LaGa2Sb (space group P4/mmm) was studied in TM (remark: doubtful), where its mean magnitude of the group velocity on the Fermi surface equals 6.290 10⁵ m/s.

Within PET-MAD-S 1.6 (machine-learned potential), BaCaIr3Rh (space group R-3m) is found to have a C44 of 42.36 GPa, an isotropic Poisson ratio (VRH) of 0.359, a polycrystalline longitudinal sound velocity of 3.907 km s⁻¹, a speed of sound (shear waves, polycrystal) of 1.832 km s⁻¹ and a θD^el of 229.6 K.